First-principles data

Compound; Functional; Shortest bond from adsorbate Mo to surface Mo [Å]; Shortest bond from adsorbate N to surface Mo [Å]; Mo-N bond length within the adsorbate [Å]; C-N bond length within the adsorbate [Å]
Mo(N(CH3)2) adsorbed on Mo(111); rev-vdW-DF2; 2.48; 2.19; 2.16; 1.48